Calculated properties

With r²SCAN-D4//ωB97X-D3(BJ), we obtain for gaseous Co(Me-amd)(NH2NH) (Me-amd: N,N'-dimethylacetamidinate) (remark: a ground state's spin is unsure) an energy of the doublet relative to the quartet of -26.3 kJ/mol.